Simulation summary

Task: estimate the r²SCAN result for Ni₆AuZnN₂ (nickel gold zinc nitride) (space group Fm3̄m, No. 225).
Answer: electrons per atom (filled shells, N 2p) 4.3 and band centre from the Fermi level (filled shells, N 2p) -6.62 eV

Task: estimate the r²SCAN result for glaserite-type Na₂BaMg(PO₄)₂ (space group P3̄m1, No. 164).
Answer: mean Bader basin volume (Na) 8.5 Å³, mean Bader basin volume (Ba) 22.3 Å³, mean Bader basin volume (Mg) 4.5 Å³, mean Bader basin volume (P) 2.7 Å³ and mean Bader basin volume (O) 15.2 Å³